First-principles data

- NbPSe [Immm], (100) surface, 3.4 Å film: GGA-PBE electronic DOS in a window of about ±0.2 eV centered on the Fermi energy 0.830 states/eV per atom
- PdPb₂ [No. 140], (101) surface, 6.7 Å thick film: GGA-PBEsol electronic DOS in a window of about ±0.2 eV centered on the Fermi energy 0.764 states/eV per atom
- TaSi₂, thin (0001)-oriented layer, ≈11 Å thick, Ta → Ti substitution at the outermost Ta sites: r2SCAN+SOC electronic DOS in a window of about ±0.2 eV centered on the Fermi energy 0.681 states/eV per atom
- AlB2-type LuB2 [P6/mmm], (11-20) surface, 11.3 Å film: r²SCAN (remark: doubtful) electronic DOS in a window of about ±0.2 eV centered on the Fermi energy 0.311 states/eV per atom
- MgAl4 [P-1], (010) surface, 18.8 Å film: PBE+D2 electronic DOS in a window of about ±0.2 eV centered on the Fermi energy 0.404 states/eV per atom
- W2GeSi3 [Amm2], (010) surface, 9.2 Å film: GGA-PBE (remark: doubtful) electronic DOS in a window of about ±0.2 eV centered on the Fermi energy 0.507 states/eV per atom
- ordered Hf₀.₅Zr₀.₅N [No. 141], (001) surface, 9.0 Å thick film: DFT-LDA electronic DOS in a window of about ±0.2 eV centered on the Fermi energy 0.405 states/eV per atom
- Cu₃Al₂ [No. 12], (001) surface, 8.6 Å thick film: GGA-PBEsol electronic DOS in a window of about ±0.2 eV centered on the Fermi energy 0.322 states/eV per atom